DFT results

monoclinic ZrO2 [P21/c], Cl on O's site next to La on Zr's site, charge +1, spin 1/2, on the O site with 3 Zr at a mean 2.09 Å, about C1 symmetry, nucleus: Zr with 6 O at 2.04 to 2.23 Å and 1 Cl at 2.60 Å, 4.94 Å from the atom with the most spin by r2SCAN on HSE06 geometries (remark: this charge is never the stable one) -> quadrupole coupling eQVzz/h of ⁹¹Zr -44.6 MHz, net spin on the atom (in its Voronoi cell) 0.016 electrons
HfZrO4 [No. 7], W–O complex (W(Hf)–O(i)), polar orthorhombic phase, Hf and Zr in alternate (001) planes, charge +1, spin 1/2, about C1 symmetry, nucleus: Zr with 8 O at 2.13 to 2.46 Å, 4.4 Å from the atom with the most spin by HSE06 (remark: not checked against measurements; this charge is never the stable one) -> quadrupole coupling eQVzz/h of ⁹¹Zr 15.3 MHz, field-gradient asymmetry η 0.45